{"formula": "Bi2MgO6", "sg": "P42/mnm", "case": "temperature: 300", "xc": "Boltzmann equation in PET-MAD, on a structure that the potential relaxed and DFT didn't", "ratio of coherences' conductivity κ_C to total lattice thermal conductivity at 300 K (Boltzmann equation, machine-learned force field) [%]": 2, "proportion of heat-carrying phonon scattering due to 4-phonon interactions at 300 K (Peierls-Boltzmann equation, machine-learning force field) [%]": 6, "phonon MFP at 50% of cumulative κ_L at 300 K from the Boltzmann transport equation with an MLIP [nm]": 69.7}
{"formula": "potassium beryllium arsenide KBeAs", "sg": "P-6m2", "case": "temperature: 300, grain: 50", "xc": "Boltzmann equation in PET-MAD, on a structure that the potential relaxed and DFT didn't", "ratio of coherences' conductivity κ_C to total lattice thermal conductivity at 300 K (Boltzmann equation, machine-learned force field) [%]": 0.0, "proportion of heat-carrying phonon scattering due to 4-phonon interactions at 300 K (Peierls-Boltzmann equation, machine-learning force field) [%]": 26, "phonon MFP at 50% of cumulative κ_L at 300 K from the Boltzmann transport equation with an MLIP [nm]": 40.9, "mean LTC in 50 nm grains at 300 K from Boltzmann transport calculations using a machine-learned force field [W m⁻¹ K⁻¹]": 8.17}